Calculated properties

At the DFT-PBEsol level, Ga2Sr3O6 [No. 139] (remark: without LO-TO splitting) shows a highest-frequency Γ mode without LO–TO splitting of 640 cm-1.
According to DFT-HSE06, shandite-type In2Ni3Se2 (external pressure of 16 GPa) (remark: without LO-TO splitting) has a highest-frequency Γ mode without LO–TO splitting of 399 cm-1.
At the r²SCAN+D3(BJ) level, AlLiTe2O8 [No. 12] (lattice fixed to that of LiAlSe2O8) (remark: without LO-TO splitting) shows a highest-frequency Γ mode without LO–TO splitting of 889 cm-1.
According to MACE-MPA-0 (machine-learned potential), W2Cr3Fe [Amm2] (on the lattice of W2Cr3Mo) (remark: without LO-TO splitting) has a highest-frequency Γ mode without LO–TO splitting of 249 cm-1.